First-principles data

B on Al's site next to Mg on Al's site in wurtzite AlN (P63mc) (charge +1, spin 1, about Cs symmetry, nucleus: N with 3 Al at 1.89 to 1.92 Å, with the most spin) was studied in r²SCAN on HSE06 geometries (remark: in a test radical the isotropic part was over 25% off the all-electron value), where its ¹⁴N Fermi contact hyperfine constant equals 23.9 MHz and its nitrogen-14 anisotropic hyperfine parameter (A∥ − a)/2 equals 18.2 MHz.